First-principles data

formula & space group & case & functional & remark & segregation energy (on the site nearest the fault plane, negative if bound, from the side of the polar fault on which the guest's energy is lower) [eV] & segregation energy (on the lowest site near the fault, negative if bound, from the side of the polar fault on which the guest's energy is lower) [eV] \\
\hline
cubic GaSb & #216 & Be substituting for Ga at an intrinsic stacking fault (ISF) on (111), defect charge of -1 & HSE06 on r2SCAN geometries & not checked against measurements & 0.046 & 0.014 \\
hexagonal CdS & #186 & substitutional N solute on the S site at the (0001) deformation fault (I2), defect charge of -1 & HSE06 on r2SCAN geometries & not checked against measurements & 0.054 & 0.020 \\